First-principles data

Calculations on N3 V1 W1 (Pmc21, orthorhombic) with DFT (r2SCAN) yield a volume of 10 Å³/atom. Calculations on As1 Ru1 V1 (F-43m, cubic) with DFT (r2SCAN) yield a net moment of 0.0 μB/atom. Calculations on Cr1 Ru1 Y1 (Imma, orthorhombic) with DFT (r2SCAN) yield a density of 7.38 g/cm³, an energy above competing phases of 109 meV/atom, a cohesive energy of 4.74 eV/atom and a states at Fermi level of 0.91 per eV per atom. Calculations on S6 Sc1 Tm3 (Ia-3, cubic) (U: 5, valence: 3) with r2SCAN+U, with Tm³⁺ and U = 5 eV yield a band gap with the 4f electrons by r2SCAN+U of 2.01 eV.